Computed values

With PET-OMat-S (machine-learned potential), we obtain for TiMoRe2 (Fm-3m) (-3% biaxial strain in the (110) plane) a strain-induced change in total energy of 44.75 meV/atom and a mean in-plane stress (negative in compression) of -16.56 GPa.

With GGA-PBEsol, we obtain for Li2TaNbO6 (#148) a harmonic mean of the directional hole effective masses of 1.716 m₀.

Calculations on FePt2Ni9 (Cmmm) with LAK (remark: doubtful: it includes the strain energy of another functional's geometry) yield an enthalpy of formation of -0.12 eV atom⁻¹.

Calculations on scandium fluoride (ScF3) (#221) with GW (G0W0@PBE) yield a calculated lowest direct bandgap of 11.29 eV.

Calculations on PbSi5C6 (#156) ((10-10) biaxial strain, ε = -1.6%) with PET-MAD-S 1.6 (machine-learned potential) yield a strain-induced change in total energy of 7.501 meV/atom and a mean in-plane stress (negative in compression) of -6.569 GPa.

Calculations on a two-dimensional (2D) nanosheet of PtSSe (biaxial strain ε_∥ = -1%) with LDA+SOC (remark: doubtful) yield an electron affinity χ of 5.02 eV.

Calculations on SrCaRh3O8 (#160) with GGA-PBEsol yield a volume per atom of 13.0 Å³/atom.

Calculations on K2Na2OI2 (#139) (+3.6% [100]/[001] shear strain) with r2SCAN+rVV10 yield a strain-induced change in total energy of 0.762 meV/atom and a shear stress of 0.228 GPa.

Calculations on PbMnTe2 (C2/m) with DFT-LDA yield a largest local magnetic moment (spin contribution) of 4.582 μB.

Calculations on a sheet of BiInSb2Te6 with GGA-PBEsol yield a unit-cell parameter a of 4.259 Å, a cell length b of 7.343 Å, an average nearest-neighbour interatomic distance of 2.976 Å, a separation of the outermost nuclei along the surface normal of 7.340 Å, a shortest bond length from Bi to its first coordination sphere of 2.977 Å and a largest Bi–ligand distance in the first coordination shell of 3.224 Å.

With PBE+D3(BJ), we obtain for 3R-molybdenum disulphide (+3.6% strain along [11-20], no Poisson relaxation) an average nearest-neighbour interatomic distance of 2.396 Å, a shortest bond length from S to its first coordination sphere of 2.395 Å and a largest S–ligand distance in the first coordination shell of 2.421 Å.

With PBE+D4, we obtain for LiNa7O4 (C2/m) an effective mass of electrons of 0.33 m₀.

With optB88-vdW, we obtain for AuScTe2 (#164) a volume per atom of 26.6 Å³/atom.

With GGA-PBEsol, we obtain for FeCoB2 (#119) (uniaxial [100] strain of +2%) a unit-cell parameter c of 14.52 Å, a density of 7.291 g/cc, an average nearest-neighbour interatomic distance of 1.941 Å, a shortest bond length from B to its first coordination sphere of 1.788 Å, a largest B–ligand distance in the first coordination shell of 1.812 Å and a mean transverse normal strain of -0.609 %.

With rev-vdW-DF2, we obtain for Li4Mg (#12) (+3% (001) biaxial strain, out-of-plane dimension fixed) a calculated bandgap of 0.00 eV.

Calculations on AlAsO4 (P3121) with PBE+D3(BJ) (remark: doubtful: it includes the strain energy of another functional's geometry) yield an enthalpy of formation of -1.85 eV atom⁻¹. As measured, it has a formation enthalpy of -1431.1 kJ/mol (298.15 K).